{"compound": "Ni2Ge", "space_group": "Pnma", "method": "r2SCAN", "ε_1 at 633 nm": -1.4, "optical dielectric constant (imaginary part, 633 nm)": 17}
{"compound": "C9H9Cl2NO", "space_group": "P-1", "method": "r²SCAN+rVV10", "minimum carbon–hydrogen bond distance d_min [angstrom]": 1.08, "minimum carbon–oxygen bond distance d_min [angstrom]": 1.22, "minimum carbon–nitrogen bond distance d_min [angstrom]": 1.37, "nearest-neighbour C–C distance [angstrom]": 1.39, "minimum nitrogen–chlorine bond distance d_min [angstrom]": 1.73, "minimum carbon–chlorine bond distance d_min [angstrom]": 1.74}
{"compound": "monoclinic Sc4TeSe", "space_group": "P21/m", "method": "r2SCAN", "electronic density of states at the Fermi level N(E_F) [per eV per atom]": 0.65}
{"compound": "trigonal hafnium tungstate (HfW2O8)", "space_group": "P-3m1", "method": "r²SCAN+rVV10", "m_e* [m0]": 0.95}
{"compound": "cubic Y4Ga12Ge", "space_group": "Im-3m", "method": "r2SCAN", "imaginary part of the interband dielectric function at 3 eV": 15, "imaginary part of the interband dielectric function at 5 eV": 6.7}
{"compound": "tetragonal Nb2Pd9Te", "space_group": "P4/mmm", "method": "r2SCAN", "N(E_F) with SOC [per eV per atom]": 0.33}
{"compound": "cubic Fr2RbFeF6", "space_group": "Fm-3m", "method": "r²SCAN+U", "spin splitting between the valence band edges [eV]": 0.98, "CBM offset between the two spin channels [eV]": 2.11}
{"compound": "Zr3Cu4Si4", "space_group": "Immm", "method": "r2SCAN", "V/N [Å3/atom]": 14.9}
{"compound": "orthorhombic ytterbium thioaluminate (YbAl2S4)", "space_group": "Cccm", "method": "r²SCAN shifted to the HSE06 gap+SOC", "absorption threshold for vertical transitions at α = 1 μm⁻¹ [eV]": 2.81, "calculated energy difference ΔE (absorption onset minus band gap) [eV]": 0.05, "absorption threshold for vertical transitions at α = 10 μm⁻¹ [eV]": 3.19, "absorption coefficient at 589 nm from direct transitions [per μm]": 0.00, "theoretical maximum power conversion efficiency of a 0.5 μm thick solar cell from direct absorption [%]": 6.7}
{"compound": "NiCo2Te6", "space_group": "P-31m", "method": "r²SCAN+rVV10", "unscreened intraband plasma energy [eV]": 4.35, "minimum principal-axis bare plasma energy ħω_p,min [eV]": 3.30, "lowest plasmon energy [eV]": 18.73, "solar absorptance of an opaque sample [%]": 43, "visible light transmittance of a 10 nm film [%]": 23, "width of the hyperbolic region [eV]": 0.00}
{"compound": "Cr(SO4)2Br", "space_group": "C2/m", "method": "r²SCAN+U+rVV10", "V/N [Å3/atom]": 13.8}
{"compound": "orthorhombic silver dicyanamide (AgC2N3)", "space_group": "Pnma", "method": "HSE06", "calculated band gap [eV]": 4.69}
{"compound": "trigonal LiPdGaF6", "space_group": "P-31c", "method": "r2SCAN", "F 2p orbital occupancy per atom": 5.6, "barycentre of the filled part of the F 2p band referenced to the valence band edge E_v [eV]": -3.34}
{"compound": "monoclinic AgCrTiS4", "space_group": "Cm", "method": "r2SCAN", "antiferromagnetic transition temperature [K]": 22, "mean-field transition temperature T_MF [K]": 53, "Weiss temperature θ_W [K]": 27, "spin-wave bandwidth [meV]": 20, "spin-wave velocity v_sw (maximum) [km/s]": 1.9, "magnon velocity (minimum) [km/s]": 0.47}
{"compound": "tetragonal ZrMn2Pt9", "space_group": "P4/mmm", "method": "r2SCAN", "enthalpy of formation [eV/atom]": -0.71}
{"compound": "monoclinic Y4Pt3Ag", "space_group": "Pm", "method": "r2SCAN", "N(E_F) with SOC [per eV per atom]": 0.56}